Simulation summary

1. amorphous phase of InGaZnO4 (270 K/ps quench), O atom (bonded to 1 In and 2 Ga; 3.64 Å from the defect) at interstitial H (charge -1; as a hydroxyl; nearest metals Ga at 2.2 Å, Ga at 2.3 Å, Ga at 2.6 Å, Zn at 2.7 Å and Ga at 2.8 Å): LAK on r2SCAN geometries (remark: such values missed their lab check; a learned potential made the glass; metals trap two of the electrons, and in HSE06 such forms are almost never as stable as charge +1; includes a lasting rearrangement of the glass) ¹⁷O quadrupolar coupling constant C_Q 4.92 MHz